Simulation summary

Task: estimate the DD-r2SCAN result for S on the O site in HfZrO₄ (HZO) [Pc] (O position, neighbour shell 2 Hf + 1 Zr averaging 2.11 Å, spin moment 1 μB at q = +1, 0 μB at q = 0) (remark: one charge is never the lowest (negative U); the host also self-traps holes; such barriers missed their lab check, and real ones can be far lower).
Answer: Marcus barrier for valence-band hole capture by the 0 charge state 0.20 eV

Q: What does DD-r2SCAN give for Mg on the Si site complexed with Mg on the Si site in 4H-silicon carbide (kk configuration on Si sites, total magnetic moment 2 μ_B for q = -2 and 1 μ_B for q = -3) (remark: the spin is unsure; the pair isn't bound at some charges; such barriers missed their lab check, and real ones can be far lower)?
A: The Marcus barrier for conduction-band electron capture by the -2 charge state is 1.88 eV and the Marcus barrier for valence-band hole capture by the -3 charge state is 1.15 eV.

Q: What does HISS give for interstitial H complexed with Sn on the Zn site in wurtzite zinc oxide (M_tot = 1 μ_B at q = +2, M_tot = 0 μ_B at q = +1) (remark: one charge is never the lowest (negative U); the pair isn't bound at some charges; such barriers missed their lab check, and real ones can be far lower)?
A: The Marcus barrier for conduction-band electron capture by the +2 charge state is 0.26 eV, the classical h⁺ capture barrier (CCD curve crossing, q_initial = +1) is 0.07 eV and the Marcus barrier for valence-band hole capture by the +1 charge state is 0.05 eV.

Q: What does DD-r2SCAN give for Sn on the Mg site in periclase (magnesium oxide) (M_tot = 0 μ_B at q = +2, M_tot = 1 μ_B at q = +1) (remark: one charge is never the lowest (negative U); such barriers missed their lab check, and real ones can be far lower)?
A: The Marcus barrier for conduction-band electron capture by the +2 charge state is 0.11 eV.

Q: What does DD-r2SCAN give for interstitial H in wurtzite beryllium oxide [P6₃mc] (spin-polarized, total moment 0 μB at charge state +1 and 1 μB at charge state 0, not the lowest-energy structure but a metastable one at charge state 0) (remark: one charge is never the lowest (negative U); the carrier changes its orbital on the way; such barriers missed their lab check, and real ones can be far lower)?
A: The Marcus barrier for conduction-band electron capture by the +1 charge state is 0.00 eV, the classical h⁺ capture barrier (CCD curve crossing, q_initial = 0) is 2.26 eV and the Marcus barrier for valence-band hole capture by the 0 charge state is 1.50 eV.

Task: estimate the DD-r2SCAN result for interstitial O complexed with a substitutional N impurity in diamond-cubic germanium [Fd3̄m] (M_tot = 0 μ_B at q = +1, M_tot = 1 μ_B at q = 0) (remark: other motions may carry the capture; the carrier moves to other atoms on the way, and a lower barrier may exist; such barriers missed their lab check, and real ones can be far lower).
Answer: Marcus barrier for conduction-band electron capture by the +1 charge state 0.09 eV

Task: estimate the r²SCAN result for Co on the Y site in cubic yttrium oxide (on Y bonded to 6 O at 2.28 Å on average, magnetization 4 μB per cell at charge 0 and 3 μB per cell at charge -1) (remark: the carrier changes its orbital on the way; a real capture probably passes through an excited state; the host also self-traps holes; such barriers missed their lab check, and real ones can be far lower).
Answer: Marcus barrier for valence-band hole capture by the -1 charge state 0.15 eV

Q: What does HSE give for a Ga vacancy complexed with Fe on the Ga site in α-gallium nitride (M_tot = 5 μ_B at q = -1, M_tot = 6 μ_B at q = -2) (remark: may be a broken-symmetry spin state; the spin is unsure; such barriers missed their lab check, and real ones can be far lower)?
A: The Marcus barrier for valence-band hole capture by the -2 charge state is 0.97 eV.

Q: What does HISS give for B on Si's site next to interstitial Cu in α-quartz SiO2 [P3221] (net spin 1 μB at charge +1 and 0 μB at charge 0) (remark: such barriers missed their lab check, and real ones can be far lower)?
A: The Marcus barrier for valence-band hole capture by the 0 charge state is 0.76 eV.

Task: estimate the DD-r2SCAN result for Y on the Ge site in quartz-type germanium dioxide (M_tot = 2 μ_B at q = +1, M_tot = 1 μ_B at q = 0) (remark: it has rearranged away from the named sites; the same atoms are lower as another defect; the spin is unsure; a real capture probably passes through an excited state; one vibration describes it poorly; such barriers missed their lab check, and real ones can be far lower).
Answer: Marcus barrier for conduction-band electron capture by the +1 charge state 1.76 eV and Marcus barrier for valence-band hole capture by the 0 charge state 0.07 eV

Q: What does DD-r2SCAN give for Ca on the Ga site in monoclinic gallium oxide (Ga site with 6 O ligands, mean bond length 2.00 Å, net spin moment 2 μB when the charge is +1 and 1 μB when it is 0, metastable geometry at charge 0) (remark: the carrier changes its orbital on the way; the host also self-traps holes; such barriers missed their lab check, and real ones can be far lower)?
A: The Marcus barrier for valence-band hole capture by the 0 charge state is 0.00 eV.

Task: estimate the HSE result for Pd on the Zr site in monoclinic zirconia [P2₁/c] (spin-polarized, total moment 1 μB at charge state -1 and 0 μB at charge state -2, not the lowest-energy structure but a metastable one at charge state -1) (remark: the carrier changes its orbital on the way; such barriers missed their lab check, and real ones can be far lower).
Answer: Marcus barrier for conduction-band electron capture by the -1 charge state 1.11 eV

Task: estimate the DD-r2SCAN result for interstitial Co complexed with a substitutional C impurity in c-silicon (M_tot = 2 μ_B at q = +1, M_tot = 1 μ_B at q = 0) (remark: the pair isn't bound at some charges; such barriers missed their lab check, and real ones can be far lower).
Answer: Marcus barrier for conduction-band electron capture by the +1 charge state 0.15 eV and Marcus barrier for valence-band hole capture by the 0 charge state 0.00 eV

Task: estimate the HSE result for a Si antisite on the N site complexed with B on the Si site in beta-silicon nitride (on N bonded to 3 Si at 1.73 Å on average, magnetization 0 μB per cell at charge 0 and 1 μB per cell at charge -1) (remark: the same atoms are lower as another defect; one charge is never the lowest (negative U); other motions may carry the capture; such barriers missed their lab check, and real ones can be far lower).
Answer: Marcus barrier for valence-band hole capture by the -1 charge state 1.75 eV

Q: What does HSE give for Hg on the Al site in α-alumina (M_tot = 1 μ_B at q = 0, M_tot = 0 μ_B at q = -1) (remark: the carrier changes its orbital on the way; such barriers missed their lab check, and real ones can be far lower)?
A: The Marcus barrier for valence-band hole capture by the -1 charge state is 0.10 eV.

Q: What does r²SCAN give for interstitial H complexed with W on the Hf site in m-hafnium oxide (spin-polarized, total moment 1 μB at charge state +2 and 2 μB at charge state +1, not the lowest-energy structure but a metastable one at charge state +1) (remark: the spin is unsure; the pair isn't bound at some charges; such barriers missed their lab check, and real ones can be far lower)?
A: The Marcus barrier for conduction-band electron capture by the +2 charge state is 0.32 eV.

Q: What does DD-r2SCAN give for a P vacancy in zinc blende gallium phosphide (M_tot = 0 μ_B at q = +3, M_tot = 1 μ_B at q = +2) (remark: one charge is never the lowest (negative U); other motions may carry the capture; such barriers missed their lab check, and real ones can be far lower)?
A: The Marcus barrier for conduction-band electron capture by the +3 charge state is 1.83 eV.

Task: estimate the r²SCAN result for Mn on the Ti site in rutile titanium dioxide [P4₂/mnm] (M_tot = 3 μ_B at q = 0, M_tot = 4 μ_B at q = -1) (remark: depends on the cell's size; such barriers missed their lab check, and real ones can be far lower).
Answer: Marcus barrier for conduction-band electron capture by the 0 charge state 0.00 eV

Task: estimate the r²SCAN result for Ti on the B site in cubic boron arsenide [F4̄3m] (spin-polarized, total moment 0 μB at charge state +1 and 1 μB at charge state 0, not the lowest-energy structure but a metastable one at charge state 0) (remark: it has rearranged away from the named sites; such barriers missed their lab check, and real ones can be far lower).
Answer: Marcus barrier for valence-band hole capture by the 0 charge state 0.29 eV